DFT results

[HSE06-D3(BJ)//r2SCAN+rVV10] amorphous HfO2 with 6.7 OH per nm², reaction [C6H6O3P]* + HfCl4 → Cl* + [C6H6O3P]HfCl3* at a full inhibitor layer of phenylphosphonic acid (bound by PhPO3H2 + OH* → PC6H5O3* + H* + H2O; 3.3 per nm²), 1.19 nm² cell (remark: not checked against measurements; in the adsorbed product the ligand only bridges to the surface; one patch of a glass that a learned potential made): reaction energy (from the separated reactants to the adsorbed products) = -1.44 eV
[r2SCAN+rVV10] clean Ru(0001), reaction Ni(dmap)2 → C10H23N2NiO2* + H* (by C-H scission; Ni(dmap)2 = bis(1-dimethylamino-2-propoxo)nickel), 1.57 nm² supercell (remark: not checked against measurements): reaction energy (from the separated reactants to the adsorbed products, with the surface annealed) = -4.14 eV
[r2SCAN+rVV10] methyl-functionalized amorphous SiO2 (model of SiOCH) with 2.8 Si-CH3/nm² and 1.4 OH/nm², reaction O-[C3H9Si]* + Cu(hfac)2 → O-Cu(hfac)* + [C3H9Si]hfac (Cu(hfac)2 = bis(hexafluoroacetylacetonato)copper) at a full inhibitor layer of (dimethylamino)trimethylsilane (bound by SiMe3(NMe2) + H* → SiC3H9* + C2H7N; 0.7 per nm²), 1.45 nm² supercell (remark: not checked against measurements; one patch of a glass that a learned potential made; the slab may have a lower form): reaction energy (from the separated reactants to the adsorbed products) = 0.19 eV, reaction energy (from the separated reactants to the separated products) = 1.31 eV
[optB88-vdW//r2SCAN+rVV10] bare TiN(100) slab, reaction MoCl5 → MoCl4* + Cl* at a full inhibitor layer of methanesulfonic acid (bound by MeSO3H → CH3SO3* + ½ H2; 5.6 per nm²), less one molecule per cell,, 1.78 nm² supercell (remark: not checked against measurements): reaction energy (from the separated reactants to the adsorbed products) = -1.59 eV